First-principles data

Formula  Case  Method  Remark  Result
amorphous In-Ga-Zn oxide (In:Ga:Zn = 5:1:6)  In atom (bonded to 5 O; 2.60 Å from the defect) at interstitial H (charge -1; as a hydroxyl; nearest metals In at 2.6 Å, Zn at 2.6 Å, In at 2.7 Å, Zn at 2.7 Å and In at 2.8 Å)  LAK on r²SCAN geometries  such values missed their lab check, which had only other elements; a learned potential made the glass; the structure isn't a minimum in HSE06; it may ionize in a larger cell; metals trap two of the electrons, and in HSE06 such forms are almost never as stable as charge +1; the sign means little, as η is near 1  nuclear quadrupole interaction constant C_Q(¹¹⁵In) 277 MHz
InGaZnO4 (amorphous, low density, 5.53 g/cm³)  In atom (bonded to 6 O at 2.04 to 2.59 Å), defect-free, melt-quenched sample 4  LAK on r²SCAN geometries  such values missed their lab check, which had only other elements; a learned potential made the glass  nuclear quadrupole interaction constant C_Q(¹¹⁵In) -391 MHz
amorphous In-Ga-Zn oxide (In:Ga:Zn = 4:2:3)  In atom (bonded to 5 O at 2.07 to 2.29 Å), defect-free, quenched sample 4  r²SCAN with semicore states  such values missed their lab check, which had only other elements; a learned potential made the glass  nuclear quadrupole interaction constant C_Q(¹¹⁵In) 351 MHz
In-Ga-Zn oxide (amorphous, 10:1:1 metal atomic ratio)  In atom (bonded to 6 O at 2.08 to 2.30 Å), defect-free, melt-quenched sample 2  DFT-r2SCAN  such values missed their lab check, which had only other elements; a learned potential made the glass  nuclear quadrupole interaction constant C_Q(¹¹⁵In) -220 MHz; asymmetry parameter η of the electric field gradient tensor 0.07
In-Ga-Zn oxide (amorphous, 2:1:1 metal atomic ratio)  In atom (bonded to 5 O at 2.01 to 2.27 Å), defect-free, melt-quenched sample 5  DFT-r2SCAN  such values missed their lab check, which had only other elements; a learned potential made the glass  nuclear quadrupole interaction constant C_Q(¹¹⁵In) -309 MHz; asymmetry parameter η of the electric field gradient tensor 0.39
In-Ga-Zn oxide (amorphous, 3:1:2 metal atomic ratio)  In atom (bonded to 6 O; 2.60 Å from the defect) at interstitial H (charge -1; as a hydroxyl; nearest metals Zn at 2.2 Å, In at 2.4 Å, In at 2.6 Å, In at 2.7 Å and Ga at 3.0 Å)  HSE06 on r²SCAN geometries  such values missed their lab check, which had only other elements; a learned potential made the glass; metals trap two of the electrons, and in HSE06 such forms are almost never as stable as charge +1  nuclear quadrupole interaction constant C_Q(¹¹⁵In) -228 MHz
amorphous indium zinc oxide with an atomic In:Zn ratio of 1:1  In atom (bonded to 6 O at 2.10 to 2.49 Å), defect-free, melt-quenched sample 3  r²SCAN with semicore states  such values missed their lab check, which had only other elements; a learned potential made the glass  nuclear quadrupole interaction constant C_Q(¹¹⁵In) -245 MHz
non-crystalline In2O3  In atom (bonded to 5 O at 2.08 to 2.27 Å) (the lower in coupling of 2 such), defect-free, melt-quenched sample 2  LAK on r²SCAN geometries  such values missed their lab check, which had only other elements; a learned potential made the glass  nuclear quadrupole interaction constant C_Q(¹¹⁵In) -167 MHz
amorphous In-Ga-Zn oxide (In:Ga:Zn = 4:1:1)  In atom (bonded to 5 O; 2.79 Å from the defect) at interstitial H (charge -1; as a hydroxyl; nearest metals In at 2.4 Å, Zn at 2.6 Å, In at 2.8 Å, In at 2.8 Å and In at 3.1 Å)  HSE06 on r²SCAN geometries  such values missed their lab check, which had only other elements; a learned potential made the glass; metals trap two of the electrons, and in HSE06 such forms are almost never as stable as charge +1; includes a lasting rearrangement of the glass  nuclear quadrupole interaction constant C_Q(¹¹⁵In) -185 MHz